Calculated properties

Q: What does DFT (r2SCAN) give for Co₆TiHfSc₄ in I4/mmm, No. 139 (remark: doubtful)?
A: The lowest optical phonon at the zone centre (negative if imaginary) is 94.05 cm⁻¹.

When Mg2GeO4 (spinel, Fd-3m) is measured, the optical gap is 5.1 eV (film, spectroscopic ellipsometry).
Task: estimate the hybrid DFT (HSE06) result for gamma-Mg₂GeO₄ (+3% axial strain along [001] at fixed cross-section).
Answer: calculated smallest direct gap 5.009 eV, energy relative to the unstrained cell 7.752 meV/atom and uniaxial stress, positive in tension 7.981 GPa